{"formula": "OH-covered a-SiO2 with 4.1 OH nm⁻²", "case": "reaction O-H* + (O)2SiH(NMe2)* → (O)3SiH* + HNMe2 (later ligand exchange; following O-H* + SiH(NMe2)3 → O-SiH(NMe2)2* + HNMe2 and then O-H* + O-SiH(NMe2)2* → (O)2SiH(NMe2)* + HNMe2; the grafted Si is bonded to two O of the surface), 1.45 nm² surface cell", "xc": "r2SCAN+rVV10", "remark": "may be largely strain; one patch of a glass that a learned potential made", "length of the new Si-O bond in the product [Å]": 1.66}